First-principles data

formula  symmetry  case  theory  result
C54 TiGe2  -  -  DFT-r2SCAN  formation energy -0.4 eV/atom
zircon-type HfSiO4  -  element: Si  r²SCAN, initial state alone  mean initial-state estimate of the Si 2p3/2 binding energy 97.16 eV; range of the initial-state estimates of Si 2p3/2 over the sites 0.00 eV
Ti16CuBiPb6O40  P1, #1  -  r²SCANh  computed band gap with spin-orbit coupling 2.69 eV; density 5.59 g/cm³; energy above competing phases 55 meV/atom
HfAs2O7  P21, #4  -  DFT-r2SCAN  formation energy -2.1 eV/atom